Simulation summary

The (11-20) surface of MgPb3S2Se2 (R3m) (8.2 Å film) was studied in HISS+SOC, where its electron affinity χ equals 3.52 eV.

The (010) surface of Al5P4Sb (Cm) (7.9 Å film) was studied in vdW-DF-cx, where its electron affinity χ equals 4.38 eV.